Simulation summary

* La₂Hf₂O₇ (lanthanum hafnate) [P2₁]: GGA-PBEsol (remark: doubtful: two programs disagree under PBEsol) orientationally averaged effective hole mass (harmonic average) 3.319 m₀
* K2NaLaF6 [I4/m], +0.75% biaxial strain in the (001) plane: GGA-PBEsol (remark: doubtful) orientationally averaged effective hole mass (harmonic average) 4.151 m₀
* NbAl₈ [I4/mmm]: PET-OMat-S (machine-learned potential) (remark: without LO-TO splitting) highest Γ-point phonon frequency 311 cm^-1
* wurtzite lithium bromide: optB88-vdW orientationally averaged effective hole mass (harmonic average) 1.148 m₀
* Ca₂CuGa₃Al₄ [P-4m2]: r²SCAN bulk modulus B 69 GPa
* FeRu3 [I4/mmm]: SevenNet-l3i5 (machine-learned potential) (remark: not the ground state) lowest optical-branch frequency at the BZ center (negative for an imaginary mode) -28.17 cm^-1
* Cd6STe5 [P3m1]: LDA calculated electronic band gap 0.28 eV
* PbReF₆ [R-3m]: r²SCAN CBM effective mass 1.74 m₀
* MgGa₂SiO₆ [R3]: HSE06+BSE reflectivity R(λ = 589 nm) 10.12 %, refractive index at 589 nm 1.933
* AgAu3In [P-1]: PET-OMat-S (machine-learned potential) shear modulus (VRH average) 19.24 GPa, Young's modulus (Voigt–Reuss–Hill average) 53.76 GPa, Poisson's ratio (Voigt–Reuss–Hill average) 0.397, longitudinal sound velocity vl (polycrystalline) 2.888 km s⁻¹, polycrystalline transverse sound velocity 1.193 km s⁻¹, Debye temperature derived from elastic moduli 148.1 K
* Y5HfN6 [C2/m], at 15 GPa: r²SCAN longest N–X distance (X = first-shell neighbor) 2.456 Å, volume strain εV -6.741 %
* V₂SnO₆ [P-31m], ↑↓↑↓ spin stacking of (11-20) planes: LAK DOS within ~0.4 eV of EF 0.343 states/eV per atom, maximum spin magnetic moment on a single atom 0.752 μ_B